Formula & Symmetry & System & Theory & Remark & Result \\
\hline
uranium nitride chloride (UNCl) & P4/nmm & (100) facet, 11.4 Å film & PBEsol+SOC & doubtful & electronic density of states near the Fermi level (within about 0.2 eV) 1.584 states/eV per atom \\
ZnCd5S2SeTe3 & Cm & - & PBEsol & - & calculated VBM–CBM gap 0.3 eV \\
Ba$_{2}$Sc$_{2}$O$_{5}$ & Pbam & $\mathrm{Pb_{Ba}}$ defect, 1 in 8 & PBEsol & - & ΔE$_{sub}$ 3.8 eV \\
Sr$_{4}$SnO$_{6}$ & R-3c & neutral $\mathrm{V_{Sr}}$ defect (6-fold site), 44-atom cell & r²SCAN & - & total magnetic moment per cell 2 μ_B; max. atomic spin moment m$_{s}$ 0.142 μ_B \\